When a palladium-on-indium substitution in ordered In0.125Al0.875N in Cm (atomically ordered alloy) is calculated with hybrid DFT (HSE06), the minimum Pd–N interatomic distance in charge state -1 is 2.11 Å, the distance of the Pd atom from the lattice site, charge -1 is 0.07 Å, the minimum Pd–N interatomic distance in charge state -2 is 2.11 Å, the distance of the Pd atom from the lattice site, charge -2 is 0.33 Å, the minimum Pd–N interatomic distance in charge state -3 is 2.12 Å and the distance of the Pd atom from the lattice site, charge -3 is 0.48 Å.

We ran DFT (r2SCAN) on a palladium-on-gallium substitution in ordered Ga0.125Al0.875N in Cm (atomically ordered alloy) and found that its minimum Pd–N interatomic distance in charge state -1 is 2.15 Å, its distance of the Pd atom from the lattice site, charge -1 is 0.08 Å, its minimum Pd–N interatomic distance in charge state -2 is 2.15 Å, its distance of the Pd atom from the lattice site, charge -2 is 0.32 Å, its minimum Pd–N interatomic distance in charge state -3 is 2.17 Å and its distance of the Pd atom from the lattice site, charge -3 is 0.40 Å.